Calculated properties

compound & symmetry & case & method & computed bandgap [eV] \\
\hline
tetragonal ordered Ba0.25Sr0.75S & P4/mmm & (110)-oriented surface, 6.1 Å slab & HISS & 3.94 \\
orthorhombic ordered In0.5Al0.5As0.5Sb0.5 & Pmmn & (100)-oriented surface, 22.5 Å slab & r²SCAN & 0.00 \\
monoclinic BeCd2MgTe4 & Cm & - & BLYP & 1.37 \\
Ga3AlSeTe5 & Cm & - & WC & 0.41 \\